Calculated properties

In2GaAl3P6 (space group Cm), neutral Al vacancy (site 2 of 2), 36-atom cell, from the pure elements; PET-OMat-S (machine-learned potential); defect formation energy 4.82 eV
sphalerite-type CdSe, neutral vacant Cd site, Se-rich environment, 32 atoms per supercell; DFT (PBE); defect formation energy 2.13 eV
HfTaNb<sub>4</sub>N<sub>6</sub> (space group Pm, #6), neutral vacant N site (next to 1 Hf, 3 Nb and 2 Ta), 24-atom supercell, referenced to the pure elements; r2SCAN+SOC (remark: doubtful: it includes the strain energy of another functional's geometry); defect formation energy 2.97 eV
LiSbTi<sub>2</sub>S<sub>6</sub> (space group R3, #146), neutral interstitial S, 30-atom supercell, referenced to the pure elements; DFT (PBE); defect formation energy 0.93 eV
Sn (space group P6<sub>3</sub>/mmc, #194), neutral interstitial Sn, 32-atom supercell, referenced to the pure elements; DFT (PBEsol); defect formation energy 1.00 eV
SnSi<sub>5</sub> (space group P3m1, #156), neutral vacant Sn site, Sn-rich environment, 24 atoms per supercell; PET-OMat-S (machine-learned potential); defect formation energy 2.21 eV
eskolaite (Cr<sub>2</sub>O<sub>3</sub>), neutral vacant Cr site, O-rich environment, 40 atoms per supercell; DFT (PBEsol); defect formation energy -1.47 eV
AuBe5-type ZrNi5 (space group F-43m), neutral Ni-on-Zr antisite, 24-atom cell, Zr-rich; PET-OMat-S (machine-learned potential); defect formation energy 4.07 eV
Ta6SnPb (space group Pm-3), neutral Ta-on-Sn antisite, 32-atom cell, from the pure elements; PW91; defect formation energy -0.58 eV
HfTiGeSi3 (space group C2), neutral B interstitial, 36-atom cell, from the pure elements; DFT (PBEsol); defect formation energy 0.64 eV
Cu<sub>2</sub>InScO<sub>4</sub> (space group P-3m1, #164), neutral vacant In site, 32-atom supercell, referenced to the pure elements; SevenNet-l3i5 (machine-learned potential); defect formation energy 5.57 eV
SnGeSb<sub>2</sub>Te<sub>5</sub> (space group Cm, #8), neutral vacant Sb site (site 1 of 2), 36-atom supercell, referenced to the pure elements; vdW-DF-cx (remark: doubtful: it includes the strain energy of another functional's geometry); defect formation energy 1.30 eV